Crystal  Space group  System  Functional  Remark  net spin moment [Bohr magnetons per atom]
(110)-oriented MnSn2Te4 surface  C2/m  d_slab = 11.7 Å  HSEsol  -  0.56
VHf2S6  R-3  2D slab, 2 monolayers  r2SCAN+rVV10  -  0.11
Nb2YB6  -  (10-10)-oriented film, ~14 Å slab cut parallel to {11-20} of the hexagonal parent structure, with Cr occupying the outermost Nb sites  HISS  -  0.22
(100)-oriented Fe5B2 surface  Cmmm  d_slab = 5.8 Å  PBEsol  -  1.48
(010)-oriented VWO4 surface  Pbcn  d_slab = 5.5 Å  r²SCAN  not the ground state  0.50
(110)-oriented IrFe8 surface  I4/mmm  d_slab = 12.1 Å  N12  -  2.35
AuCuNiPt3Co2  P-1  -  PBEsol  -  0.62
NdLa3S4F4  I4mm  -  PBEsol  -  0.25